| Crystal | System | Theory | Remark | Dy segregation energy from the middle of the slab, negative values favourable [eV per Dy] |
|---|---|---|---|---|
| polar o-phase (Pca21) ZrO₂ (100) film with 6 layers of metal ions and vacuum on both sides | polar axis c, 1×2 cell, bare, doped with 2 Dy for Zr and 1 O vacancy per 51 Å² cell, dopants in the second cation layer | one-shot HSE06 on r2SCAN+rVV10 orbitals and geometries | the same calculation in r2SCAN+rVV10 missed its lab check; the doped film is only metastable; the doped film is only metastable with the dopants in the middle; includes a rearrangement of a face with the dopants in the middle | -0.103 |